At the r2SCAN+U level, LiGa$_{2}$SbO$_{6}$ (space group P1) shows a magnetic moment of 0.00 μB/atom.

According to DFT-PBE, the gadolinium nickel oxide Gd$_{2}$NiO$_{4}$ (space group I4/mmm) has a magnetic moment of 0.00 μB/atom.

At the DFT (r2SCAN) level, the sodium copper niobium sulfide NaCuNb$_{2}$S$_{4}$ (space group P6$_{3}$mc) shows a magnetic moment of 0.00 μB/atom.

According to DFT (r2SCAN), the magnesium manganese copper silicide Mg$_{2}$MnCuSi$_{2}$ (space group P4/nmm) has a magnetic moment of 0.00 μB/atom.